Calculated properties

When MoVS3Se in P3m1 is calculated with DFT-LDA, the density of states within about 0.4 eV of the Fermi level is 0.404 states/eV per atom, the spin polarisation near the Fermi level is -9.03 % and the largest spin moment on one atom is 0.389 μB.

When substitutional As on the Te site (As_Te) in Pt2S2SeTe in Pm (12.5% As substitution) is calculated with PBE+D3(BJ), the lattice constant a is 4.740 Å, the lattice constant b is 3.743 Å, the lattice constant c is 6.496 Å, the mean distance from the doped site to its 3 nearest neighbours is 2.507 Å and the change in volume per atom is -0.707 %.

When GeSi4C in Cm is calculated with DFT (PBEsol), the lattice constant a is 12.05 Å, the lattice constant b is 3.562 Å, the lattice constant c is 5.136 Å, the density is 3.275 g/cm³, the mean distance to the nearest neighbour is 2.082 Å and the β of the conventional cell is 115.0 °.

When Ni2AuSn in Fm-3m is calculated with SevenNet-0 (machine-learned potential), the volume is 14.9 Å³/atom.

When the (100) surface of Pt2GeSi in Pmn21 (7.2 Å film) is calculated with PET-OMat-S (machine-learned potential), the surface energy is 1.18 J/m2.

We ran DFT (PBE) on a (010) slab of LiBC5 in Amm2 (7.6-Å-thick slab) and found that its ionization energy is 5.27 eV.

We ran AM05 on IrCo3Si4 in R3 and found that its theoretical gap between filled and empty levels is 0.000 eV.

When a (11-20) slab of HfZrN2 in P-6m2 (7.9-Å-thick slab) is calculated with optB88-vdW (remark: doubtful: it includes the strain energy of another functional's geometry), the surface energy is 2.80 J/m2.

When Ta3Nb3C2N4 in Cm is calculated with PET-OMat-S (machine-learned potential), the bulk modulus is 284 GPa.

We ran r2SCAN meta-GGA on cobalt(II) aluminate spinel and found that its theoretical gap between filled and empty levels is 2.226 eV.

When HfWO4 in Cmmm is calculated with DFT (PBEsol), the density of states within about 0.2 eV of the Fermi level is 0.713 states/eV per atom, the shear modulus (Hill average) is 80.61 GPa, the Young's modulus (Hill average) is 218.7 GPa, the Poisson's ratio (Hill average) is 0.356, the longitudinal speed of sound in a polycrystal is 6.018 km/s and the transverse speed of sound in a polycrystal is 2.843 km/s.

We ran r2SCAN meta-GGA on NbWTi2O8 in Immm (remark: doubtful: it includes the strain energy of another functional's geometry) and found that its formation energy is -2.80 eV/atom.